r2SCAN predicts that an O atom (bonded to 2 Ga and 2 Zn; 3.03 Å from the defect) at an O vacancy (charge +2; the missing O was bonded to 2 Ga and 1 Zn; nearest metals Ga at 2.3 Å, Zn at 2.4 Å, Ga at 2.6 Å, Ga at 3.5 Å and Ga at 3.6 Å) in amorphous indium gallium zinc oxide with an atomic ratio of In:Ga:Zn = 1:4:1 (remark: not checked against measurements; a learned potential made the glass; without the cell's charged background, about 0.2 eV higher per unit of positive charge; with the core hole its sign may differ) has an initial-state O 1s binding-energy shift (relative to its element's mean in the defect-free film) of 0.33 eV and an initial-state O 1s binding-energy shift (relative to the same atom without the defect) of 0.12 eV.

r2SCAN gives an O atom (bonded to 4 In; 2.58 Å from the defect) at an O vacancy with one H 3.7 Å away (charge -1; as H on metal; the missing O was bonded to 2 In and 1 Ga; the metals nearest to the vacant site are In at 2.0 Å, In at 2.0 Å, In at 3.4 Å, In at 3.4 Å and In at 3.5 Å) in amorphous indium gallium oxide with an atomic In:Ga ratio of 3:1 (remark: not checked against measurements; a learned potential made the glass; metals trap two of the electrons, and in HSE06 such forms are almost never as stable as charge +1; without the cell's charged background, about 0.2 eV higher per unit of positive charge; with the core hole its sign may differ) an initial-state O 1s binding-energy shift (relative to its element's mean in the defect-free film) of 0.04 eV and an initial-state O 1s binding-energy shift (relative to the same atom without the defect) of -0.19 eV.

r2SCAN gives an O atom (neighbours Ga at 1.80 Å (which has 4 O), In at 2.08 Å (5 O), In at 2.12 Å (6 O); 4.0 Å from the defect) at an O vacancy holding two H (charge 0; as two H on metals; the missing O was bonded to 1 In and 2 Ga; nearest metals In at 1.9 Å, Ga at 2.0 Å, Ga at 2.5 Å, Ga at 3.2 Å and Ga at 3.6 Å) in amorphous indium gallium zinc oxide with an atomic ratio of In:Ga:Zn = 2:3:1 (remark: not checked against measurements; a learned potential made the glass; includes a lasting rearrangement of the glass; with the core hole its sign may differ) an initial-state O 1s binding-energy shift (relative to its element's mean in the defect-free film) of -0.08 eV and an initial-state O 1s binding-energy shift (relative to the same atom without the defect) of -0.68 eV.

r2SCAN predicts that an O atom (bonded to 2 In, 1 Ga and 1 Zn; 2.78 Å from the defect) at an O vacancy holding two H (charge 0; as two H on metals; the missing O was bonded to 2 In and 2 Zn; nearest metals In at 2.0 Å, Zn at 2.0 Å, Zn at 2.2 Å, In at 2.7 Å and Ga at 3.3 Å) in InGaZnO4 quenched into the amorphous state at 3 K ps⁻¹ (remark: not checked against measurements; a learned potential made the glass; with the core hole its sign may differ) has an initial-state O 1s binding-energy shift (relative to its element's mean in the defect-free film) of 0.28 eV and an initial-state O 1s binding-energy shift (relative to the same atom without the defect) of 0.13 eV.

r2SCAN predicts that an O atom (bonded to 3 Ga; 3.76 Å from the defect) at an O vacancy (charge 0; the missing O was bonded to 4 Ga; nearest metals Ga at 1.9 Å, Ga at 1.9 Å, Ga at 2.4 Å, Ga at 2.8 Å and Ga at 3.1 Å) in amorphous indium gallium oxide with an atomic In:Ga ratio of 1:5 (remark: not checked against measurements; a learned potential made the glass; includes a lasting rearrangement of the glass; with the core hole its sign may differ) has an initial-state O 1s binding-energy shift (relative to its element's mean in the defect-free film) of -0.18 eV and an initial-state O 1s binding-energy shift (relative to the same atom without the defect) of -0.05 eV.

r2SCAN predicts that an O atom (bonded to 2 Ga and 1 Zn; 2.82 Å from the defect) at an O vacancy (charge +2; the missing O was bonded to 2 Ga and 1 Zn; nearest metals Ga at 2.3 Å, Ga at 2.5 Å, Ga at 2.6 Å, Zn at 3.1 Å and Ga at 3.4 Å) in amorphous Ga-Zn oxide (Ga:Zn = 2:1) (remark: not checked against measurements; a learned potential made the glass; without the cell's charged background, about 0.2 eV higher per unit of positive charge; with the core hole its sign may differ) has an initial-state O 1s binding-energy shift (relative to its element's mean in the defect-free film) of 0.37 eV and an initial-state O 1s binding-energy shift (relative to the same atom without the defect) of 0.17 eV.

r2SCAN gives an O atom (bonded to 3 Ga; 2.37 Å from the defect) at an O vacancy holding one H (charge -1; as H on metal; the missing O was bonded to 3 Ga; nearest metals Ga at 1.5 Å, Ga at 1.7 Å, Ga at 2.0 Å, Ga at 3.1 Å and Ga at 3.3 Å) in amorphous-phase Ga2O3 (remark: not checked against measurements; a learned potential made the glass; metals trap two of the electrons; without the cell's charged background, about 0.2 eV higher per unit of positive charge; with the core hole its sign may differ) an initial-state O 1s binding-energy shift (relative to its element's mean in the defect-free film) of -0.84 eV and an initial-state O 1s binding-energy shift (relative to the same atom without the defect) of -0.22 eV.

r2SCAN gives an O atom (bonded to 3 Ga; 2.21 Å from the defect) at an O vacancy (charge +2; the missing O was bonded to 4 Ga; nearest metals Ga at 2.0 Å, Ga at 2.1 Å, Ga at 2.3 Å, Ga at 2.4 Å and Ga at 3.6 Å) in amorphous gallium zinc oxide with an atomic Ga:Zn ratio of 5:1 (remark: not checked against measurements; a learned potential made the glass; without the cell's charged background, about 0.2 eV higher per unit of positive charge; with the core hole its sign may differ) an initial-state O 1s binding-energy shift (relative to its element's mean in the defect-free film) of 0.95 eV and an initial-state O 1s binding-energy shift (relative to the same atom without the defect) of 1.04 eV.